DFT results

crystal; system; theory; remark; result
wurtzite GaN with Y on 8.33% of the cation sites; (0001) film at -1% biaxial strain, one quasi-random Ga44Y4N48 cell, single domain; r2SCAN; not checked against measurements; "piezoelectric stress coefficient e33 0.90 C m⁻²; piezoelectric stress coefficient e31 -0.57 C m⁻²; piezoelectric stress coefficient e15 -0.36 C m⁻²; e31,f piezoelectric coefficient of a substrate-clamped film -0.85 C m⁻²"
Ti-alloyed polar Pca2₁ HfO2 with Ti on 12.5% of cation sites; (111) film, -2% biaxial strain, Hf28Ti4O64 SQS cell, single domain, axis 1 = long axis, axis 3 ∥ P (fluorite reference); r2SCAN+rVV10; not checked against measurements; "piezoelectric stress coefficient e33 -1.77 C m⁻²; piezoelectric stress coefficient e31 -1.67 C m⁻²; piezoelectric stress coefficient e32 -1.79 C m⁻²; piezoelectric stress coefficient e15 -0.26 C m⁻²; piezoelectric stress coefficient e24 0.81 C m⁻²"
polar Pca2₁ ZrO2 containing Y on 6.25% of cation sites together with compensating O-site vacancies on 1.56% of O sites; cell and ions relaxed to zero stress, single Zr30Y2O63 SQS cell, single-domain state, 1 along the long axis, 3 along P measured from the fluorite phase; r2SCAN+rVV10; not checked against measurements; "piezoelectric stress coefficient e33 -1.52 C m⁻²; piezoelectric stress coefficient e31 -1.26 C m⁻²; piezoelectric stress coefficient e32 -1.79 C m⁻²; piezoelectric stress coefficient e15 -0.18 C m⁻²; piezoelectric stress coefficient e24 0.71 C m⁻²"
polar Pca2₁ HfO2 containing Sm on 18.8% of cation sites together with compensating O-site vacancies on 4.69% of O sites; cell and ions relaxed to zero stress, single Hf26Sm6O61 SQS cell, single-domain state, 1 along the long axis, 3 along P measured from the fluorite phase; PBEsol; "not checked against measurements; the polar phase is strongly distorted"; "piezoelectric stress coefficient e33 -0.56 C m⁻²; piezoelectric stress coefficient e31 -0.21 C m⁻²; piezoelectric stress coefficient e32 -0.32 C m⁻²; piezoelectric stress coefficient e15 0.17 C m⁻²; piezoelectric stress coefficient e24 0.59 C m⁻²"
polar o-phase of HfO2 (Pca2₁); (011) thin film under +3% epitaxial strain, equal biaxial, single-domain, Cartesian 1 along the longest lattice vector, 3 along +P with fluorite as the zero of polarization; PBEsol; not checked against measurements; "piezoelectric stress coefficient e33 -2.04 C m⁻²; piezoelectric stress coefficient e31 -4.10 C m⁻²; piezoelectric stress coefficient e32 -2.17 C m⁻²; piezoelectric stress coefficient e15 -0.76 C m⁻²; piezoelectric stress coefficient e24 0.52 C m⁻²"
polar Pca2₁ HfO2 containing Mg on 6.25% of cation sites together with compensating O-site vacancies on 3.12% of O sites; (111) film, +2% biaxial strain, Hf30Mg2O62 SQS cell, single domain, axis 1 = long axis, axis 3 ∥ P (fluorite reference); LDA; not checked against measurements; "piezoelectric stress coefficient e33 -0.74 C m⁻²; piezoelectric stress coefficient e31 -0.61 C m⁻²; piezoelectric stress coefficient e32 -1.01 C m⁻²; piezoelectric stress coefficient e15 0.12 C m⁻²; piezoelectric stress coefficient e24 0.82 C m⁻²"
polar orthorhombic Hf0.5Zr0.5O2 (Pca2₁) with N on 3.12% of anion sites, charge-compensated by vacancies on 1.56% of O sites; (001) film, 0% biaxial strain, Hf16Zr16O61N2 SQS cell, single domain, axis 1 = long axis, axis 3 ∥ P (fluorite reference); LDA; not checked against measurements; "piezoelectric stress coefficient e33 -1.26 C m⁻²; piezoelectric stress coefficient e31 -0.97 C m⁻²; piezoelectric stress coefficient e32 -1.34 C m⁻²; piezoelectric stress coefficient e15 -0.11 C m⁻²; piezoelectric stress coefficient e24 0.72 C m⁻²"
polar orthorhombic ZrO2 whose cation sites are 3.12% Gd and 3.12% Sc, with 1.56% of the O sites vacant to compensate; cell and ions relaxed to zero stress, single Zr30GdScO63 SQS cell, single-domain state, 1 along the long axis, 3 along P measured from the fluorite phase; PBEsol; not checked against measurements; "piezoelectric stress coefficient e33 -1.39 C m⁻²; piezoelectric stress coefficient e31 -1.27 C m⁻²; piezoelectric stress coefficient e32 -1.57 C m⁻²; piezoelectric stress coefficient e15 -0.20 C m⁻²; piezoelectric stress coefficient e24 0.78 C m⁻²"
polar Pca2₁ HfO2 containing Mg on 3.12% of cation sites together with compensating O-site vacancies on 1.56% of O sites; (001) film, +2% biaxial strain, Hf31MgO63 SQS cell, single domain, axis 1 = long axis, axis 3 ∥ P (fluorite reference); r2SCAN; not checked against measurements; "piezoelectric stress coefficient e33 -1.95 C m⁻²; piezoelectric stress coefficient e31 -3.39 C m⁻²; piezoelectric stress coefficient e32 -1.91 C m⁻²; piezoelectric stress coefficient e15 -0.66 C m⁻²; piezoelectric stress coefficient e24 0.35 C m⁻²"
Ca/Hf co-substituted wurtzite Al0.67Sc0.33N with cation-site fractions of 2.08% Ca and 2.08% Hf; cell and ions relaxed to zero stress, one Al30Sc16HfCaN48 SQS cell, single ferroelectric domain; r2SCAN; not checked against measurements; "piezoelectric stress coefficient e33 2.47 C m⁻²; piezoelectric stress coefficient e31 -0.68 C m⁻²; piezoelectric stress coefficient e15 -0.23 C m⁻²; e31,f piezoelectric coefficient of a substrate-clamped film -2.28 C m⁻²"
polar Pca2₁ ZrO2 containing Mg on 3.12% of cation sites together with compensating O-site vacancies on 1.56% of O sites; (111) film, +3% biaxial strain, Zr31MgO63 SQS cell, single domain, axis 1 = long axis, axis 3 ∥ P (fluorite reference); LDA; "not checked against measurements; the polar phase is strongly distorted"; "piezoelectric stress coefficient e33 -0.96 C m⁻²; piezoelectric stress coefficient e31 -0.35 C m⁻²; piezoelectric stress coefficient e32 -1.77 C m⁻²; piezoelectric stress coefficient e15 -0.03 C m⁻²; piezoelectric stress coefficient e24 1.15 C m⁻²"
polar orthorhombic (Pca21) Hf0.5Zr0.5O2 with Y on 12.5% of the cation sites and Ta on 12.5% of the cation sites; stress-free, one quasi-random Hf12Zr12Y4Ta4O64 cell, single domain, axis 1 the long one and 3 along the polarization as counted from fluorite; HSE06; not checked against measurements; "piezoelectric stress coefficient e33 -1.55 C m⁻²; piezoelectric stress coefficient e31 -2.42 C m⁻²; piezoelectric stress coefficient e32 -1.72 C m⁻²; piezoelectric stress coefficient e15 -0.39 C m⁻²; piezoelectric stress coefficient e24 0.60 C m⁻²"